formula & symmetry & system & theory & remark & result \\
\hline
Ba3Nb2TiO9 & P-3m1 & neutral Ti-on-Nb antisite, 30-atom cell & HSE06 & - & average DOS within approximately ±0.4 eV of the Fermi level 0.209 states/eV per atom \\
Mn$_{2}$SrGe$_{2}$ & I4/mmm & - & PBEsol & doubtful: it relaxed to a cell whose proportions differ from the given one's by over 8% & average DOS within approximately ±0.4 eV of the Fermi level 0.603 states/eV per atom; spin polarization near E$_{F}$ -33.84 %; largest on-site spin moment 2.206 Bohr magnetons \\
Co$_{2}$La$_{2}$Si & R$\bar{3}$m & aluminum at the cobalt position (Al$_{\mathrm{Co}}$), 1 in every 14 substituted & r2SCAN & - & average DOS within approximately ±0.4 eV of the Fermi level 0.939 states/eV per atom \\
VMo2CrN4 & P3m1 & - & r2SCAN & - & average DOS within approximately ±0.4 eV of the Fermi level 0.394 states/eV per atom \\
Cr$_{4}$Nb$_{4}$CN$_{3}$ & Amm2 & sulfur at the nitrogen position (S$_{\mathrm{N}}$) (site 2 of 2), 1 in every 6 substituted & PBEsol & - & average DOS within approximately ±0.4 eV of the Fermi level 0.462 states/eV per atom \\
delta′-NbN & - & selenium at the nitrogen position (Se$_{\mathrm{N}}$), 1 in every 18 substituted & HSE12s & - & average DOS within approximately ±0.4 eV of the Fermi level 0.144 states/eV per atom \\
GaRu$_{3}$Ti$_{2}$ & P$\bar{3}$m1 & germanium at the gallium position (Ge$_{\mathrm{Ga}}$), 1 in every 6 substituted & rev-vdW-DF2 & - & average DOS within approximately ±0.4 eV of the Fermi level 0.515 states/eV per atom \\
HfAuIn & P-6m2 & - & r2SCAN+rVV10 & doubtful & average DOS within approximately ±0.4 eV of the Fermi level 0.433 states/eV per atom \\
AlZn$_{2}$Y$_{4}$Mg & R$\bar{3}$m & - & r2SCAN & - & average DOS within approximately ±0.4 eV of the Fermi level 0.761 states/eV per atom \\
LaRhPdGa2 & I-4m2 & - & HSE06 & - & average DOS within approximately ±0.4 eV of the Fermi level 0.462 states/eV per atom \\
W$_{2}$Nb$_{2}$CN$_{3}$ & P3m1 & bismuth at the tungsten position (Bi$_{\mathrm{W}}$) (site 1 of 4), 8.33% Bi-doped & PBEsol & - & average DOS within approximately ±0.4 eV of the Fermi level 0.280 states/eV per atom \\
InCuPdRh & F$\bar{4}$3m & - & HSE06 & - & average DOS within approximately ±0.4 eV of the Fermi level 0.185 states/eV per atom; G$_{VRH}$ 61.91 GPa; Hill Young's modulus E$_{H}$ 164.7 GPa; elastic stiffness c11 208.7 GPa; elastic stiffness c12 138.2 GPa; elastic stiffness c44 90.21 GPa \\
GaTi$_{4}$C$_{3}$ & P6$_{3}$/mmc & - & LDA & - & average DOS within approximately ±0.4 eV of the Fermi level 0.258 states/eV per atom \\
LaY4In5 & P4/mmm & Hf substituting for Y (site 1 of 2), 1 in 16 & PBEsol & - & average DOS within approximately ±0.4 eV of the Fermi level 0.630 states/eV per atom \\
Ti$_{2}$C & I4$_{1}$/amd & tin at the titanium position (Sn$_{\mathrm{Ti}}$), 1 in every 16 substituted & HSE06 & - & average DOS within approximately ±0.4 eV of the Fermi level 0.359 states/eV per atom \\
AuPdCo$_{2}$La$_{4}$C$_{2}$ & I4/mmm & - & r2SCAN & - & average DOS within approximately ±0.4 eV of the Fermi level 0.520 states/eV per atom; G$_{VRH}$ 37.52 GPa; Hill Young's modulus E$_{H}$ 100.1 GPa; isotropic Poisson ratio (VRH) 0.334; longitudinal wave speed c$_{L}$ in a polycrystal 4.328 km/s; transverse acoustic velocity v$_{T}$ in polycrystalline form 2.159 km/s \\